Simulation summary

thulium iron germanide (TmFe₂Ge₂) (I4/mmm, tetragonal) | PET-OMat-S (machine-learned potential) (remark: doubtful: it relaxed to a cell whose proportions differ from the given one's by over 8%) | formation energy per atom: -0.45 eV per atom
Sn₂Pb₂S₂TeSe (Pc, monoclinic), 2/2 superlattice | PET-OMat-S (machine-learned potential) | formation energy per atom: -0.44 eV per atom
In₂PAs (P-4m2, tetragonal) | DFT-PBE | formation energy per atom: -0.23 eV per atom
Zn₃SSe₂ (I-4m2, tetragonal) | DFT-PBEsol | formation energy per atom: -0.71 eV per atom
Ru-Ir-Co-Ni compound Ru₄Ir₂CoNi (Pmmn, orthorhombic), 2/2 superlattice | DFT (LDA) (remark: doubtful: it includes the strain energy of another functional's geometry) | formation energy per atom: 0.12 eV per atom
Si3CSn2 (Cm) | MACE-MPA-0 (machine-learned potential) | formation energy per atom: 0.23 eV per atom
Sn₂ZrHfS₆Se₂ (P3m1, trigonal), 1/1 superlattice | rev-vdW-DF2 (remark: doubtful: it includes the strain energy of another functional's geometry) | formation energy per atom: -0.98 eV per atom
Fe2CuPtNi4 (P2/m), 2 + 2 superlattice | DFT-PBE | formation energy per atom: -0.02 eV per atom
Fe-Co-Ni-Pt compound Fe₂Co₂NiPt (P4mm, tetragonal), 1/1 superlattice | MACE-MPA-0 (machine-learned potential) | formation energy per atom: -0.03 eV per atom
Ag4CoCuSn2 (Pm), 1 + 1 superlattice | DFT-PBEsol | formation energy per atom: 0.10 eV per atom
Bi3N4, sheet | PET-OMAD-S (machine-learned potential) (remark: doubtful: it includes the strain energy of another functional's geometry) | formation energy per atom: 1.01 eV per atom
copper iodide (CuI), nanosheet | PBE+D3(BJ) | formation energy per atom: -0.23 eV per atom
C15 CaAl2 (Fd-3m) | PET-OMat-S (machine-learned potential) | formation energy per atom: -0.33 eV per atom [measured: formation enthalpy = -100 kJ/mol]
Ni₂PtIrGeSi₃ (Pm, monoclinic), 1/1 superlattice | PET-OMat-S (machine-learned potential) | formation energy per atom: -0.53 eV per atom
NiCoCrTiSb₂ (R3m, rhombohedral), 1/1 superlattice | DFT (LDA) (remark: doubtful: it includes the strain energy of another functional's geometry) | formation energy per atom: -0.31 eV per atom
sodium silver oxide (NaAgO) (P4/nmm, tetragonal), 1/1 superlattice | DFT (r2SCAN) | formation energy per atom: -0.69 eV per atom
Sn2CSi (P-4m2) | r2SCAN+D3(BJ) (remark: doubtful: it includes the strain energy of another functional's geometry) | formation energy per atom: 0.65 eV per atom
SnGeS2 (Cmc21) | PET-OMAD-S (machine-learned potential) | formation energy per atom: -0.37 eV per atom
Zn₄TeSeS₂ (P-4m2, tetragonal), 2/2 superlattice | PET-OMAD-S+D3(BJ) (machine-learned potential) | formation energy per atom: -0.63 eV per atom
magnesium zinc cadmium oxide (MgZnCd₂O₄) (P4/mmm, tetragonal), 1/1 superlattice | DFT-PBEsol | formation energy per atom: -1.47 eV per atom
Fe4CoCuNi2 (P4/mmm), 1 + 1 superlattice | MACE-MPA-0 (machine-learned potential) | formation energy per atom: 0.03 eV per atom
Ni₂SeS (P-3m1, trigonal), 2/2 superlattice | r2SCAN+rVV10 (remark: doubtful: it includes the strain energy of another functional's geometry) | formation energy per atom: -0.34 eV per atom
Mo-Al-Ir compound Mo₆AlIr (P-4m2, tetragonal), 2/2 superlattice | DFT-PBE | formation energy per atom: -0.16 eV per atom
Nb3CN2 (P-6m2) | DFT (LDA) | formation energy per atom: -1.31 eV per atom